First-principles data

r²SCAN predicts that Fe8 Mn1 [I4/mmm] has a Mn atomic magnetic moment μ(Mn) of -3.56 Bohr magnetons. r²SCAN predicts that Co5 Pt1 S8 [F-43m] has a Pt atomic magnetic moment μ(Pt) of -0.18 Bohr magnetons.